α-quartz SiO<sub>2</sub> [P3<sub>2</sub>21, #154], interstitial O, net spin 0 μB at charge 0 and 1 μB at charge -1 | DD-r2SCAN (remark: a lower electronic state was found; such values missed their lab check) | relaxation energy (charge 0, from the geometry of charge -1) 4.18 eV
HfZrO<sub>4</sub> [Cmmm, #65], Zr-site Ga | HSE06 | distance from the Ga atom to its nearest neighbour, O (charge +3) 1.81 Å | displacement of the Ga atom from the lattice site (charge +3) 1.34 Å
HfO<sub>2</sub> [Pca2<sub>1</sub>, #29], H at an interstitial site, charge -1, C1 symmetry, local vibrational mode: the 2nd highest of 3 | r2SCAN | isotope shift of the harmonic wavenumber (D in place of the defect's H) -370.3 cm-1 | harmonic H/D wavenumber ratio (D in place of the defect's H) 1.383
4-atom Ta cluster on clean Si(100), p(2×2) asymmetric-dimer reconstruction, lowest form found, unreacted with the surface | PBEsol (remark: the same calculation in r2SCAN+rVV10 missed its lab check; may include a change of the surface itself; an atom lies within the surface; the flat form isn't level) | binding energy per atom against isolated adatoms (positive if bound) 0.35 eV
Ga<sub>2</sub>O<sub>3</sub> with an amorphous structure, O atom (bonded to 4 Ga; to 3 Ga without the defect; 2.99 Å from the defect) at an O vacancy (charge 0; the missing O was bonded to 3 Ga; nearest metals Ga at 1.4 Å, Ga at 1.5 Å, Ga at 2.3 Å, Ga at 3.2 Å and Ga at 3.6 Å) | r2SCAN (remark: such values missed their lab check; a learned potential made the glass) | quadrupole coupling C_Q of ¹⁷O -3.15 MHz | field-gradient asymmetry η 0.15
RhCp(CO)2 + N<sub>2</sub>O thermal ALD of Rh on an Rh(111) substrate, doses: 10 Pa for 2 s then 100 Pa for 10 s, with 5 s purges | a mean-field microkinetic model on r2SCAN+rVV10//rev-vdW-DF2 (worse than guessing on published processes) (remark: this model missed its lab check; the model has no sink for the precursor's carbon, so any that stays limits growth; the slab's lower magnetic state isn't used) | lowest temperature of the ALD window (scanned from 50 to 400 °C) 325 °C
bare Pt(111) slab, reaction BuSH → C4H9S* + H* (by C-H scission; BuSH = butanethiol), 1.07 nm² cell | r2SCAN+rVV10 (remark: its electronic state is in doubt) | C-H distance at the transition state (a bond that the reaction breaks) 1.51 Å | lower bound on the transition state's imaginary frequency 964 cm-1
gas-phase reaction SnCl3(O2CH) → SnCl3 + O2CH | PBE0-D3(BJ) (remark: not checked against measurements) | bond dissociation enthalpy at 298 K 323.7 kJ/mol | reaction entropy at 298 K and 1 bar 181 J/(mol K)
a-InGaZnO<sub>4</sub> obtained at a quenching rate of 270 K ps⁻¹, O atom (bonded to 2 In, 1 Ga and 1 Zn; to 2 In and 1 Ga without the defect; 3.74 Å from the defect) at interstitial H (charge +1; as a hydroxyl; nearest metals Zn at 2.3 Å, Zn at 2.4 Å, Ga at 2.5 Å, Ga at 2.8 Å and In at 3.2 Å) | r2SCAN (remark: such values missed their lab check; a learned potential made the glass) | quadrupole coupling C_Q of ¹⁷O 4.87 MHz | field-gradient asymmetry η 0.44
GeSi<sub>3</sub> [P-4m2, #115], Ge-site C, an ordered alloy, in the growth that favours it most, with chemical potentials relative to the elements of -0.59 eV for C and 0 eV for Ge | r2SCAN with HSE06 band edges (remark: not checked against measurements) | formation energy with Fermi level at valence band top (charge 0) 2.12 eV | formation energy with Fermi level in mid gap 2.12 eV
θ-CuAl<sub>2</sub>, Cu-site Ta | PBEsol (remark: not checked against measurements) | relaxation volume 14.1 Å³ | slope of the formation energy with tensile biaxial strain in the (001) plane -111 meV/% | slope of the formation energy with tensile strain under uniaxial stress along [100] -36 meV/%
polar orthorhombic (Pca21) Hf0.5Zr0.5O2 with Sc on 6.25% of the cation sites and compensating vacancies on 1.56% of the O sites, (001) film at +3% biaxial strain, one quasi-random Hf15Zr15Sc2O63 cell, lowest unconstrained path found for polarization reversal in 32 formula units | r2SCAN+rVV10 | volume per cation site (at the transition state) 35.10 Å³ | calculated band gap (at the transition state) 3.95 eV